Simulation summary

a-InGaZnO<sub>4</sub> (cooling rate 270 K/ps), O atom (neighbours Zn at 1.94 Å (which has 4 O), In at 2.05 Å (5 O), In at 2.06 Å (5 O)), non-defective cell, melt-quench realization 2
functional: HSE06 ΔSCF on r2SCAN geometries
remark: not checked against measurements; a learned potential made the glass
O 1s core-level shift (CLS) from the mean O binding energy in the pristine film: -0.80 eV